Crystal; Symmetry; System; Theory; Remark; Result
Al₂Sn; I4/mmm, No. 139; -; DFT-r2SCAN; doubtful; "DOS near EF (about ±0.2 eV) 0.391 states/eV per atom; average electron speed at the Fermi level 13.09 10⁵ m/s"
Zr₂Ir; I4/mcm, No. 140; -; TPSS; -; DOS near EF (about ±0.2 eV) 1.067 states/eV per atom
NbMoSe4; P-6m2; -2.4% biaxial strain in the (0001) plane; WC; -; DOS near EF (about ±0.2 eV) 0.490 states/eV per atom
ordered ReSe₀.₅Te₁.₅; P3m1, No. 156; at 6 GPa; rVV10; -; DOS near EF (about ±0.2 eV) 0.689 states/eV per atom